DFT results

oxygen vacancy near the a-La2O3/a-HfO2 interface, 4-coordinated site (all La) in amorphous La2O3, 3.5 Å away from interface 2 by HSE06 (remark: one site in one model; this method missed its lab check) -> isotropic part of the 139La hyperfine tensor at the atom with the largest spin, charge state +1 549.9 MHz